Computed values

Within LDA, orthorhombic Ag₂AuCo (Pmm2) (non-spin-polarized) (remark: doubtful) is found to have a density of states within about 0.4 eV of the Fermi level of 1.198 states/eV per atom.

Within PBEsol, trigonal AgAl₆Co₃Ru₂ (P-3m1) is found to have a density of states within about 0.4 eV of the Fermi level of 0.499 states/eV per atom, a spin polarisation near the Fermi level of -3.47 % and a largest spin moment on one atom of 0.411 μB.

Within WC, trigonal CdCu₃S₄ (P3m1) is found to have a density of states within about 0.4 eV of the Fermi level of 0.666 states/eV per atom.

Within r²SCAN, orthorhombic O₁₀Ti₅V (Amm2) (+3% isotropic strain within the (001) plane) is found to have a density of states within about 0.4 eV of the Fermi level of 0.462 states/eV per atom, a spin polarisation near the Fermi level of 54.04 % and a largest spin moment on one atom of 1.722 μB.

trigonal Re₂SSe₇Ti₂ (P3m1) was studied in rev-vdW-DF2, where its density of states within about 0.4 eV of the Fermi level equals 0.688 states/eV per atom.

Within PBE, orthorhombic GeMnNi (Pnma) (+3.6% uniaxial strain parallel to [010]) is found to have a density of states within about 0.4 eV of the Fermi level of 0.541 states/eV per atom, a spin polarisation near the Fermi level of -29.61 %, a largest spin moment on one atom of 2.994 μB and an energy relative to the unstrained cell of 5.165 meV/atom.

orthorhombic CrO₁₂OsW₂ (Imm2) was studied in PBEsol, where its density of states within about 0.4 eV of the Fermi level equals 0.281 states/eV per atom.

Ga3Te4 (Fd-3m) was studied in PBE+D3, where its density of states within about 0.4 eV of the Fermi level equals 0.321 states/eV per atom.

Within LDA, monoclinic B₄Co₃Fe₅ (Cm) (-2.4% isotropic strain within the (010) plane) (remark: doubtful) is found to have a density of states within about 0.4 eV of the Fermi level of 1.018 states/eV per atom.

tetragonal Co₉NbTaTi (P4mm) (+1.6% isotropic strain within the (100) plane) was studied in PBEsol, where its density of states within about 0.4 eV of the Fermi level equals 1.275 states/eV per atom.

Within PBE+D3(BJ), monoclinic S₄TaW (P2₁/m) (at p = 6 GPa) is found to have a density of states within about 0.4 eV of the Fermi level of 0.325 states/eV per atom.

TaW2ReS8 (P2/m) was studied in optB88-vdW, where its density of states within about 0.4 eV of the Fermi level equals 0.536 states/eV per atom.